BiSb3Se2Te4 (space group Cm), As atom occupying a Te lattice site (site 1 of 4), 1 out of 12 / PBE+D3(BJ) / cell parameter a: 7.260 angstrom / unit cell dimension b: 4.178 angstrom / c-axis lattice parameter: 19.65 angstrom / average distance from the dopant site to its 3 nearest neighbors: 2.756 angstrom / lattice volume change on a per-atom basis: -1.941 %